## Cu5In3O4 [Cm]
rSCAN results
remark: doubtful: it includes the strain energy of another functional's geometry
formation energy per atom: -0.55 eV atom⁻¹

## PdLi2Br4 [P4/mmm]
PBE results
formation energy per atom: -1.00 eV atom⁻¹

## ordered Mg0.5Zn0.5Se [P3m1]
revPBE results
formation energy per atom: -0.95 eV atom⁻¹

## ordered Mg0.625Cd0.375S [P-4]
PET-MAD-S 1.6 (machine-learned potential) results
formation energy per atom: -1.36 eV atom⁻¹

## Nb2Ta2C3Si [R3m]
PBE results
remark: doubtful: it includes the strain energy of another functional's geometry
formation energy per atom: -0.56 eV atom⁻¹

## Ti2PbCaO6 [P4/mmm]
r2SCAN results
remark: doubtful: it includes the strain energy of another functional's geometry
formation energy per atom: -2.93 eV atom⁻¹

## La4PbSrO8 [Amm2]
MACE-MPA-0 (machine-learned potential) results
formation energy per atom: -3.06 eV atom⁻¹

## Zn4SSe2Te [Ama2]
PBE results
formation energy per atom: -0.64 eV atom⁻¹

## CsTlOs4O12 [I-4m2]
PBE results
remark: doubtful: it includes the strain energy of another functional's geometry
formation energy per atom: -1.12 eV atom⁻¹

## CoMgPt2O4 [P2/m]
LDA results
remark: doubtful: it includes the strain energy of another functional's geometry
formation energy per atom: -1.52 eV atom⁻¹

## rutile-type ZrO2 [P42/mnm]
LDA results
formation energy per atom: -3.80 eV atom⁻¹
measured: ZrO2 (phase not stated): formation enthalpy -1101.3 kJ/mol (298 K)

## AlSc2N3 [P-3m1]
PBEsol results
formation energy per atom: -1.77 eV atom⁻¹

## Ru5Hf2N7 [C2/m]
r2SCAN results
formation energy per atom: -0.19 eV atom⁻¹

## TlGaSeTe [P4mm]
PBEsol results
formation energy per atom: -0.11 eV atom⁻¹

## MgPbI4 [R-3m]
PBE results
remark: doubtful: it includes the strain energy of another functional's geometry
formation energy per atom: -1.00 eV atom⁻¹

## NbFeAs2Cl2 [P-6m2]
r²SCAN+rVV10 results
remark: doubtful: it includes the strain energy of another functional's geometry
formation energy per atom: -0.48 eV atom⁻¹